First-principles data

With LAK, we obtain for La2Ni2I [P-6m2] (remark: doubtful: it includes the strain energy of another functional's geometry) a formation energy from the elements of -0.72 eV/atom.

Calculations on Hf2ZrTiO8 [C222] (-0.8% strain applied along the [001] axis) with PBEsol yield a mean atomic volume of 13.2 Å^3/atom.

With SCAN, we obtain for LaCrAsS [P4/nmm] a net spin moment of 0.00 μ_B/atom.

With Stillinger-Weber (force field), we obtain for a sheet of MoSSe (+3% biaxial strain in its plane) (remark: without LO-TO splitting) a top zone-centre optical mode of 488 cm-1.

Calculations on a sheet of Ga2SeS (+3% biaxial strain in its plane) with PBE+SOC (remark: doubtful) yield an orientationally averaged effective hole mass (harmonic average) of 2.411 m_0.

With rSCAN, we obtain for a sheet of BiSbTe3 (+3% biaxial strain in its plane) a me* of 0.10 m_0.

With PET-OMat-S (machine-learned potential), we obtain for Co6HfSiGe5 [P6mm] a lowest optical phonon frequency at Γ (imaginary shown as negative) of -115.1 cm-1.

With PBEsol, we obtain for Ag5In3Bi4 [Pmm2] a formation energy from the elements of 0.08 eV/atom.